Computed values

With HSEsol, we obtain for SrAgGa in Imm2 a computed energy band gap of 0.00 eV.

With HSE06 hybrid DFT, we obtain for Ba4Mg2AgAuSn4 in Imm2 a formation enthalpy of -0.59 eV per atom.

With PBEsol+DMFT, we obtain for Ni2CuMg3 in P-3m1 a largest local d moment surviving at long times in the paramagnet of 0.070 μB, a largest unscreened (instantaneous) d-shell local moment of 0.850 μB and a mass enhancement factor of 1.185.

With r2SCAN meta-GGA, we obtain for MgSn8 in I4/mmm (on the lattice of MgIn8) (remark: without LO-TO splitting) a highest optical phonon frequency at Γ of 176 cm⁻¹.